| Compound | Space group | System | Functional | Remark | Result |
|---|---|---|---|---|---|
| amorphous oxide of In and Ga in the atomic ratio 1:2 | - | 11 non-hydroxyl O atoms (those within 4 Å of the defect) at interstitial H (charge +1; as a hydroxyl; nearest metals In at 2.5 Å, In at 2.5 Å, In at 2.7 Å, Ga at 2.7 Å and Ga at 2.7 Å) | r²SCAN | not checked against measurements; a learned potential made the glass; without the cell's charged background, about 0.2 eV higher per unit of positive charge | mean initial-state O 1s binding-energy shift (relative to the same atoms without the defect) 0.12 eV |
| ScAl | Pm-3m, cubic | B trapped at a vacancy of Sc, B neighbouring 4 Al and 3 Sc, vacancy creation included, B from B2H6 precursor giving off H2, Sc removed to its elemental phase | r2SCAN+rVV10 on rescaled r2SCAN geometries | not checked against measurements; a site further from the vacancy may bind it more | solution energy (without zero-point energy) 2.75 eV; solution energy (with zero-point energy from r2SCAN) 2.37 eV |
| Ru(cod)(CO)3 adsorbed on Ru(0001) precovered with 1.3 cod per nm² | - | 1.59 nm² cell, cod: 1,5-cyclooctadiene | rev-vdW-DF2 | an adsorbed state may be short-lived | net Bader charge on the adsorbate -1.68 e; work function change on adsorption -0.03 eV; highest harmonic wavenumber of the adsorbate 3042 cm-1 |
| non-crystalline Al2O3 on top of a single MoS2 monolayer | - | S atom (bonded to 3 Mo at 2.36 to 2.37 Å; 3.2 Å from the defect's centre; 1.4 Å into the monolayer MoS2 from the other interface) at an S vacancy (charge -2; spin moment 2 μB; 1.6 Å into the monolayer MoS2 from the interface) in a stack | HSE06 on HSE06+D3(BJ) geometries | one small model of the interface | intrinsic-atomic-orbital (IAO) charge of S (ground state) -0.22 e |
| a shorted capacitor of polar (Pca21) Hf0.5Zr0.5O2 (111) between Ir(111) electrodes | - | 6 cation planes thick, ordered alloy, fcc Ir strained to fit the film, abrupt single-domain model, polarization counted from cubic fluorite, with 1/2 O added for each outermost cation at its top interface, polarized away from the top interface | RPBE on r2SCAN+rVV10 geometries | not checked against measurements | out-of-plane electric field in the film (negative if it opposes the polarization) -3.6 MV/cm |
| interstitial O at the Σ5 (310)[001] symmetric tilt grain boundary in θ-CuAl2 | - | 1.1 solute atoms per nm² | r²SCAN | not checked against measurements; may include another fault beside the boundary | segregation energy from the same sort of site in bulk CuAl2 (negative if bound) (most stable site) -0.18 eV |
| AlN | - | rhenium incorporated on the aluminum sublattice, charge -1, spin 5/2, about C3v symmetry, nucleus: Al with 4 N at 1.88 to 1.90 Å, 5.3 Å from the atom with the most spin, mean of 6 alike | PBEsol on HSE06 geometries | the isotropic part lacks core polarization | isotropic ²⁷Al hyperfine coupling a 1.93 MHz; axial ²⁷Al hyperfine coupling b (A∥ = a + 2b) 0.19 MHz |
| amorphous Al2O3 surface with F at an areal density of 7.2 atoms/nm² | - | F atom (bonded to C; one of 2 alike) of intact adsorbed CF2, areal coverage of 0.90 per square nanometer | HSE06 ΔSCF on r2SCAN+rVV10 geometries | its lab check passed, but had no case like this; one small patch, and a learned potential made the glass; the surface is metastable, as it has a lower form; at best metastable, as a reacted form is lower; less sure, as electrons probably drifted into a level that the hole pulls down | core-level F 1s binding energy (from the vacuum level of the adsorbate-free surface, calibrated to one measured line) 696.50 eV |
| GaN(10-10) whose top Ga and N atoms carry one OH and one H respectively, after adsorbing 2.0 HCl per nm² | - | 0.99 nm² supercell | r2SCAN+rVV10 | - | mean Bader charge before the modification (surface O bonded to 1 H of the added atoms) -1.26 e; mean Bader charge after the modification (surface O bonded to 1 H of the added atoms) -1.23 e |
| amorphous oxide with a metal composition of In:Ga:Zn = 2:3:1 | - | O atom (bonded to 2 In, 1 Ga and 1 Zn; 3.13 Å from the defect) at an O vacancy (charge 0; the missing O was bonded to 3 In and 1 Ga; nearest metals In at 1.7 Å, In at 2.3 Å, Ga at 2.5 Å, Ga at 2.8 Å and In at 2.8 Å) | HSE06 on r2SCAN geometries | such values missed their lab check; a learned potential made the glass | quadrupole coupling C_Q of ¹⁷O -3.67 MHz |
| amorphous oxide of Ga and Zn in the atomic ratio 2:1 | - | O atom (bonded to 2 Ga and 1 Zn; 2.98 Å from the defect) at an O vacancy holding one H (charge +1; as H on metal; the missing O was bonded to 2 Ga and 1 Zn; nearest metals Ga at 1.6 Å, Zn at 2.4 Å, Ga at 2.4 Å, Ga at 3.1 Å and Ga at 3.1 Å) | LAK on r2SCAN geometries | such values missed their lab check; a learned potential made the glass | quadrupole coupling C_Q of ¹⁷O 4.45 MHz |
| a bilayer of GaSe-type Ga2SSe (Se-Ga-Ga-S from the bottom) on GaS in AbbA BaaB stacking | - | sites lettered from the bottom, anions in capitals, strained to a common lattice | LDA | not checked against measurements | interlayer spacing between the facing atomic planes 3.111 Å; electrostatic potential step (vacuum above minus below) -198.0 mV; interlayer shear mode of rigid layers 15.0 cm-1; interlayer breathing mode of rigid layers 29.3 cm-1 |
| reactant adduct of the vapor-phase abstraction step Nb(CH3)3Cl2 + H → Nb(CH2)(CH3)2Cl2 + H2 | - | doublet spin state | ωB97X-D3(BJ) | - | entropy at 298 K and 1 bar relative to the separated reactants -55.4 J/(mol K); total Hirshfeld charge on the first reactant's atoms -0.03 e; net spin population on the first reactant's atoms 0.04 |
| tetragonal BaTiO3 | P4mm | Ir on Ba's site | r²SCAN | the perfect host is probably unstable at 0 K | Bader charge of the Ir atom (defect charge -1) 0.61 e |
| gas-phase ligand exchange Hf(N(CH3)2)3Cp + Si2H6 → HfH(N(CH3)2)2Cp + CH3N(CH3)SiH2SiH3 | - | - | PW6B95-D3(BJ)//ωB97X-D3(BJ) | not checked against measurements; the saddle lies below the separated products | activation enthalpy at 298 K (from separated reactants, singlet path) 17.0 kJ/mol |
| gas-phase oxidative addition NbCp(CO)3 + H2O → NbHCp(OH)(CO)3 | - | - | transition-state theory with Eckart tunneling on r2SCAN-D4//ωB97X-D3(BJ) | the same calculation in ωB97M-V missed its lab check on rates; may be far slower at low pressure | log10 of the rate constant in cm³ molecule⁻¹ s⁻¹ (100 °C, high-pressure limit) -15.3; log10 of the rate constant in cm³ molecule⁻¹ s⁻¹ (200 °C, high-pressure limit) -15.0; log10 of the rate constant in cm³ molecule⁻¹ s⁻¹ (300 °C, high-pressure limit) -14.7; log10 of the rate constant in cm³ molecule⁻¹ s⁻¹ (400 °C, high-pressure limit) -14.4 |